DFT results

gas-phase reaction MnCp(CO)2(py) → MnCp(CO)(py) + CO, py: pyridine by a collision-limit estimate on ωB97M(2)//PBE0-D3(BJ) (remark: not checked against measurements; far from the other functionals; a ground state's spin is unsure) => upper-limit estimate of log10(k$_{∞}$ / s⁻¹) at T = 200 °C -10.0, upper-limit estimate of log10(k$_{∞}$ / s⁻¹) at T = 300 °C -4.9, upper-limit estimate of log10(k$_{∞}$ / s⁻¹) at T = 400 °C -1.3